1. 4H-SiC, Si-on-C antisite defect complexed with a C-on-Si antisite defect, 4H polytype, charge +1, spin 1/2, on the hexagonal site of C and the quasi-cubic site of Si, about Cs symmetry, nucleus: Si with 4 C at 1.88 to 1.90 Å, 4.84 Å from the atom with the most spin, mean of 2 alike: HSE06 (remark: rough, as it's sensitive to the k-mesh; the isotropic part lacks core polarization) ²⁹Si isotropic hyperfine coupling constant 8.07 MHz, ²⁹Si anisotropic HFCC A_aniso (A∥ = A_iso + 2A_aniso) -4.38 MHz
2. amorphous GaZnO_x (Ga/Zn = 2/1), O atom (bonded to 2 Ga and 1 Zn; 2.96 Å from the defect) at an O vacancy holding one H (charge +1; as H on metal; the missing O was bonded to 3 Ga; nearest metals Ga at 1.8 Å, Ga at 1.9 Å, Ga at 2.9 Å, Ga at 3.5 Å and Zn at 3.5 Å): HSE06 on r2SCAN geometries (remark: such values missed their lab check; a learned potential made the glass) oxygen-17 quadrupolar coupling C_Q -4.99 MHz
3. amorphous In-Ga-Zn-O (In:Ga:Zn = 1:2:1), Ga atom (bonded to 5 O; 3.85 Å from the defect) at interstitial H (charge -1; as H on metal; nearest metals Ga at 1.6 Å, Zn at 2.1 Å, In at 2.8 Å, Zn at 3.0 Å and Zn at 3.2 Å): r2SCAN (remark: not checked against measurements; a learned potential made the glass; usually not the lowest form at this charge; without the cell's charged background, about 0.2 eV higher per unit of positive charge; with the core hole its sign may differ) initial-state chemical shift of the Ga 1s binding energy from its mean in the defect-free film -0.02 eV, initial-state chemical shift of the Ga 1s XPS binding energy from the same atom's defect-free value -0.12 eV
4. H₃O⁺-assisted hydrolysis of Si(OSiH₃)F₂–OSiH₃ (a cluster mimicking SiO₂) at the Si–O bond in water, no explicit water beyond the model, etchant concentration 1 mol·L⁻¹, associative mechanism: r2SCAN-D4/SMD//B3LYP-D4 (remark: this method missed its lab check; the change with temperature is unreliable; with so few waters the barrier may be far off) log10 of the per-bond transition state theory rate in s⁻¹ at 80 °C in 1 M etchant -3.9, log10 of the per-bond transition state theory rate in s⁻¹ at 160 °C in 1 M etchant -2.0
5. gaseous BiI, name: bismuth monoiodide: binary-encounter-Bethe (BEB) theory on G0W0 levels//ωB97X-D3(BJ) (remark: not checked against measurements) total ionisation cross section σ_ion for 10 eV electrons 0.752 Å², total ionisation cross section σ_ion for 12 eV electrons 2.43 Å², total ionisation cross section σ_ion for 15 eV electrons 4.83 Å², total ionisation cross section σ_ion for 20 eV electrons 7.55 Å², total ionisation cross section σ_ion for 30 eV electrons 10.4 Å², total ionisation cross section σ_ion for 50 eV electrons 11.4 Å²
6. Ni2Al3 in P-3m1, cleavage on the (01-12) plane, D513 structure, cut between atomic planes 1.83 Å apart, with Ni and Al outermost on both sides: r2SCAN (remark: the indices depend on the axes' setting, which may be turned 180° about c from the usual one) cohesive stress at a rigid separation of 1.4 Å 16.4 GPa, cohesive stress at a rigid separation of 1.9 Å 8.47 GPa, cohesive stress at a rigid separation of 2.6 Å 2.81 GPa, cohesive stress at a rigid separation of 3.6 Å 0.66 GPa
7. elementary step SiFN(CH₃)₂* → SiN(CH₃)₂* + F* at the Si/Ti-terminated (0001) surface of Ti₅Si₃: rev-vdW-DF2 (remark: this method missed its lab check; the program warned about an electronic state; the barrier may be too low, as DFT didn't follow the whole path) activation barrier relative to the adsorbed reactant 0.30 eV
8. gallium on the silicon site near the interface of SiO₂ on polar-face Al₀.₂₅Ga₀.₇₅N, 6.0 Å into the amorphous SiO2 from interface 1, the metal face, (0001), of Al0.25Ga0.75N against SiO2, at a site bonded to 4 O, Fermi level at the VBM of Al0.25Ga0.75N, against α-Ga and Si: HSE06 (remark: one site in one model; includes a wider rearrangement of the stack; a hybrid's energy for a metal is a doubtful reference; not checked against measurements) ΔE_f, charge state -1 6.40 eV
9. bond-breaking step CH₃CH(CH₃)OH* → CH₃C(CH₃)OH* + hydrogen adatom on iridium (111) with a preadsorbed PF₃ density of 2.9 nm⁻², 1.03 nm² of surface per periodic cell: harmonic transition-state theory on r2SCAN+rVV10//rev-vdW-DF2 (remark: the same calculation in rev-vdW-DF2 missed its lab check on clean surfaces' barriers; any barrier to entering the layer is left out; may be too fast, as any rise to the separated fragments isn't counted) log10(s_r) at 300 °C, with s_r the reactive sticking coefficient without blocking by the layer -0.2
10. Cl segregant at the Σ11 (113)[11̄0] STGB in fcc Au, one solute per 0.71 nm² of boundary area: RPBE (remark: only its sign in r2SCAN was checked against measurements) change in Griffith work of interfacial separation per solute atom (Rice-Wang, negative if embrittling), solute kept at the site where cleavage finds it -1.91 eV
11. the gas-phase protolysis Hf(CH3O)4 + N2H4 → Hf(NH2NH)(CH3O)3 + CH3OH: transition-state theory with Eckart tunneling on r2SCAN-D4//ωB97X-D3(BJ) (remark: the same calculation in ωB97M-V missed its lab check on rates) log10 k at 100 °C (high-pressure limit, k in cm³ molecule⁻¹ s⁻¹) -14.6, log10 k at 200 °C (high-pressure limit, k in cm³ molecule⁻¹ s⁻¹) -14.0, log10 k at 300 °C (high-pressure limit, k in cm³ molecule⁻¹ s⁻¹) -13.9, log10 k at 400 °C (high-pressure limit, k in cm³ molecule⁻¹ s⁻¹) -13.8
12. α-quartz SiO2 in P3221, Pb on Si's site, charge -1, spin 1/2, about C1 symmetry, nucleus: O with 1 Si at 1.58 Å and 1 Pb at 2.13 Å, 2.13 Å from the atom with the most spin: PBEsol on HSE06 geometries isotropic hyperfine interaction with the oxygen-17 nucleus -101 MHz, A_dip(¹⁷O) (A∥ = A_iso + 2A_dip) -29.0 MHz, local spin population from Voronoi analysis 0.186 electrons
13. m-HfO₂, Sn-for-Hf substitution complexed with a C-for-O substitution, charge +2, on the O site with 3 Hf at 2.04 to 2.14 Å, atom: C with 3 O at 1.40 to 1.45 Å, 1 Sn at 2.09 Å and 1 Hf at 2.72 Å, part of the defect: HSE06 ΔSCF on r2SCAN geometries (remark: such values missed their lab check) C 1s core-level binding energy shift relative to interstitial C in charge state +4 -3.73 eV
14. bare Ge(100), with buckled dimers (p(2×2)), reaction TiCl3* → TiCl2* + Cl* (further dissociation; following TiCl4 → TiCl3* + Cl*; the grafted Ti is bonded to two Ge of the surface), cell cross-section 1.28 nm² parallel to the surface: HSE06-D3(BJ)//r2SCAN+rVV10 (remark: not checked against measurements; a spin crossing wasn't calculated) activation energy 1.13 eV
15. Si, Sn at a substitutional site complexed with Au at a substitutional site, total magnetization (μB): 2 for q = +1, 1 for q = 0: r2SCAN (remark: the spin is unsure; a lower electronic state was found; from an extrapolated curve; such barriers missed their lab check, and real ones can be far lower) classical hole-capture energy barrier from the crossing of the configuration-coordinate curves, initial charge 0 0.01 eV
16. bare Rh(111) surface, ordered monolayer of the phosphonic acid C11H23O3P (R-PO(OH)2 → RPO3H* + ½ H2, R = undec-10-enyl), molecules packed at 4.6 per nm², 2 to a cell: r2SCAN+rVV10 on rev-vdW-DF2 geometries (remark: this kind of calculation missed its lab check; such changes were mostly too negative) work function shift ΔΦ on coating -1.44 eV
17. cross-layer V_S–Te_S complex in freestanding single-layer 2H-MoS₂: r2SCAN+rVV10 (remark: not checked against measurements) pair binding energy (neutral defects, isolated defects minus complex) -0.17 eV
18. the 180° domain wall on (11-20) in wurtzite Al0.583Lu0.417N, the armchair inversion boundary, one random arrangement of 240 sites: LDA on r2SCAN+rVV10 geometries (remark: not checked against measurements) domain wall formation energy per unit area 189 mJ/m², mean DW migration barrier, planar wall, per step 161 mJ/m²
19. vapor-phase conversion of HfH(CH₃O)₃ and SiH₄ into HfH₂(CH₃O)₂ and SiH₃OCH₃ by exchange of ligands: PW6B95-D3(BJ)//ωB97X-D3(BJ) (remark: not checked against measurements; the saddle lies below the separated products) enthalpy barrier at 298 K with respect to the free reactants on the singlet potential energy surface 44.8 kJ mol⁻¹
20. hydroxylated α-Al₂O₃(0001) surface with 15.3 bridging OH groups per nm², Al atom (bonded to 3 O, and to O of the surface) of intact adsorbed Al(OiPr)3, adsorbate coverage of 0.73 per nm²: PBEsol ΔSCF on r2SCAN+rVV10 geometries (remark: its lab check passed, but had no case like this; its calibration, in a metal, may not carry over) Al 2p3/2 core-level binding energy (CLBE, from the surface's pre-adsorption vacuum level, aligned to one measured peak) 78.09 eV
21. amorphous In-Zn oxide (In:Zn = 2:1), H atom (of a hydroxyl; nearest O at 0.983 and 1.78 Å; its O has In at 2.27 Å (which has 6 O), In at 2.31 Å (4 O), In at 2.32 Å (6 O)) at interstitial H (charge -1; as a hydroxyl; nearest metals Zn at 2.4 Å, In at 2.6 Å, In at 2.7 Å, Zn at 2.8 Å and In at 2.9 Å): HSE06 on r2SCAN geometries (remark: such values missed their lab check, which had only other elements; a learned potential made the glass; it may ionize in a larger cell; metals trap two of the electrons, and in HSE06 such forms are almost never as stable as charge +1; includes a lasting rearrangement of the glass) ²H QCC (C_Q) 0.239 MHz, quadrupole asymmetry parameter η 0.06
22. bare C54-TiSi2(001), surface Ti atom (bonded to 8 Si, and to Cl of the adsorbate; 0.1 Å above the adsorbate-free surface's top heavy atom; one of 3 alike) beside reacted GaCl3 (split into Ga (on Si) and 3 × Cl (on Ti)), coverage 0.64 per nm²: r2SCAN ΔSCF on r2SCAN+rVV10 geometries (remark: its lab check passed, but had no case like this; the thin slab distorts; the surface is metastable, as it has a lower form; other products may be lower) Ti 2p3/2 core-level shift with respect to the substrate line 0.86 eV, initial-state part of BE(Ti 2p3/2) − BE(substrate Ti 2p3/2) 1.17 eV, relaxation contribution to the Ti 2p3/2 chemical shift with respect to the substrate peak -0.31 eV
23. Cu in Fm-3m, adsorbed atomic Br on the (111) surface, unreconstructed, with the B step (close-packed, with a triangular microfacet), on the vicinal (332) surface with terraces 11.7 Å wide, one Br per 7.6 Å of step, with Br in the terrace's middle, bonded to 2 Cu of the terrace: r2SCAN+rVV10 on rescaled PBEsol geometries (remark: not checked against measurements) ΔE vs. lowest-energy terrace site 0.07 eV
24. polar o-phase (Pca21) ZrO₂ (010) film with 6 layers of metal ions and vacuum on both sides, polar axis c, 2×1 cell, bare, doped with 2 N for O and 1 O vacancy per 54 Å² cell, dopants in the outermost cation layer: r2SCAN+rVV10 (remark: not checked against measurements; the k-mesh can miss a band edge) dopant-side surface ionization potential 6.73 eV, ionization energy at the surface far from the dopants 7.79 eV, electron affinity of the surface near the dopants 3.15 eV, electron affinity of the far surface 4.21 eV, calculated E_gap (counting any surface states) 3.58 eV
25. CoSi₂(111) with Si–Co–Si trilayer termination and 3.6 O atoms nm⁻² adsorbed on the initially clean surface, simulation cell with a 1.10 nm² cross-section parallel to the surface: r2SCAN+rVV10 (remark: a rebuilt layer, which a real surface needn't reach) ⟨q_Bader⟩, added O, CN_Si = 2 -1.67 e, d_O-Si (avg.), added O bound to 2 Si 1.659 angstrom
26. gaseous Zn(C2H5)2, 10 Pa diluted in 100 Pa N₂: unimolecular rate theory on ωB97M(2)//PBE0-D3(BJ) (remark: the same calculation in ωB97M-V missed its lab check on main-group rates; faster routes may be missing) log₁₀ of the overall single-step unimolecular decomposition rate (s⁻¹) at 100 °C -14.5, log₁₀ of the overall single-step unimolecular decomposition rate (s⁻¹) at 200 °C -8.7, log₁₀ of the overall single-step unimolecular decomposition rate (s⁻¹) at 300 °C -4.9, log₁₀ of the overall single-step unimolecular decomposition rate (s⁻¹) at 400 °C -2.1, T at which k_uni,tot = 0.01 s⁻¹ (one-step decomposition) 400 °C
27. rhombohedral LaAlO3 in R-3c, N on O's site next to Sr on La's site, charge +2: r2SCAN (remark: such values missed their lab check, which had only other elements) Al 2p initial-state CLS (binding-energy scale, perfect-crystal reference) of one atom at a distance of 2.3 Å from the defect centre 0.09 eV, Al 2p initial-state CLS (binding-energy scale, perfect-crystal reference) of one atom at a distance of 2.7 Å from the defect centre 0.31 eV, La 3d initial-state CLS (binding-energy scale, perfect-crystal reference) of one atom at a distance of 2.9 Å from the defect centre -0.47 eV
28. clean W(110) surface, intact adsorbed H2O, adsorbate coverage of 0.88 per nm²: r2SCAN on r2SCAN+rVV10 geometries work function Φ of the adsorbate/substrate system 4.38 eV
29. amorphous GaZnO_x (Ga/Zn = 1/2), H atom (neighbours Zn at 1.55 Å (which has 3 O); nearest O at 2.56 and 2.77 Å) at interstitial H (charge -1; as H on metal; nearest metals Zn at 1.6 Å, Ga at 2.9 Å, Zn at 3.0 Å, Zn at 3.2 Å and Ga at 3.4 Å): r2SCAN (remark: such values missed their lab check, which had only other elements; a learned potential made the glass; usually not the lowest form at this charge) ²H QCC (C_Q) 0.071 MHz, quadrupole asymmetry parameter η 0.01
30. zinc blende ZnO with Na on 4.17% of the cation sites and Al on 4.17% of the cation sites, stress-free, one quasi-random Zn44Na2Al2O48 cell: r2SCAN+rVV10 crystal volume per cation-sublattice site 23.46 Å3
31. Ga-P co-doped m-Hf₀.₅Zr₀.₅O₂ (P21/c), 6.25 cat% Ga and 6.25 cat% P, fully relaxed, single Hf₁₄Zr₁₄Ga₂P₂O₆₄ SQS: LDA (remark: not checked against measurements) shortest pseudocubic lattice parameter 5.065 angstrom, intermediate edge length of the pseudocubic cell 5.095 angstrom, longest pseudocubic axis 5.281 angstrom
32. β-Ga₂O₃, P-for-O substitution, 4-fold Ga-coordinated O site, mean distance 2.01 Å, total magnetic moment 1 μB for q = +4 and 0 μB for q = +3: DD-r2SCAN (remark: it has rearranged away from the named sites; one charge is never the lowest (negative U); the same atoms are lower as another defect; an unsure charge correction) ΔQ (+4/+3) 7.10 amu^½ Å, maximum atomic displacement between charge states +4 and +3 0.77 angstrom